Calculated properties

crystal  symmetry  functional  effective mass of electrons [m_e]
In2Te2ClBr  Cm  r2SCAN+rVV10+SOC  0.33